First-principles data

## (101)-oriented alpha-cristobalite SiO$_2$ with 4.9 Q3 Si-OH surface sites per nm², band of the Si-O stretch of OH bonded to Si (mixed with the bend of OH bonded to Si; motion of the slab's own bonds; the higher in wavenumber of 2 such; 2 modes per cell) at the reacting site before the step O-SiMe3* + AlMe2(OiPr) → O-AlMe(OiPr)* + SiMe4 (earlier: SiMe3(NMe2) binds at O-H and loses NMe2 as HNMe2), 1.6 nm² per periodic cell
rev-vdW-DF2 results
mean length of the stretching bonds: 1.639 Å